Calculated properties

silicon (100)-(2×1) with a single hydrogen on each dimer atom, after 5.1 H per nm² are replaced by bromine, removal of one surface atom as SiBr2(g), surface area of 1.18 nm² per cell; RPBE//r2SCAN+rVV10 (remark: not checked against measurements; an upper bound); energy required for removal at the least strongly held site found, any ligands being taken from the surface: 4.03 eV
bare Cu(110) following bromine adsorption, 11.2 × 10¹⁴ cm⁻² Br added, removal of one surface atom as Cu(g), surface area of 0.72 nm² per cell; rev-vdW-DF2//r2SCAN+rVV10 (remark: not checked against measurements; a rebuilt layer, which a real surface needn't reach; an upper bound); energy required for removal at the least strongly held site found, any ligands being taken from the surface: 3.73 eV
H/a-InGaZnO₄ (12.0 atoms nm⁻² adsorbed on the clean surface), removal of one surface atom as H2O(g), surface area of 1.16 nm² per cell; r2SCAN+rVV10 (remark: not checked against measurements; a rebuilt layer, which a real surface needn't reach; an upper bound; one patch of a glass that a learned potential made); energy required for removal at the least strongly held site found, any ligands being taken from the surface: 1.37 eV
single layer of MoS₂ in which 1.4 S per nm² have been exchanged for Cl, removal of one surface atom as SCl2(g), surface area of 1.40 nm² per cell; rev-vdW-DF2//r2SCAN+rVV10 (remark: not checked against measurements; an upper bound); energy required for removal at the least strongly held site found, any ligands being taken from the surface: 6.72 eV